First-principles data

Task: estimate the rev-vdW-DF2 result for H in place of one Si atom 2.7 Å below the Si-terminated IrSi(011) surface (axes b < a < c).
Answer: height of the hydrogen atom over the uppermost atoms of the pristine surface -2.47 Å, deviation of the hydrogen atom from the regular lattice position 0.53 Å, nearest H–Ir separation 1.77 Å, atoms-in-molecules (AIM) charge of hydrogen -0.03 e and maximum relaxation distance of any host atom 0.92 Å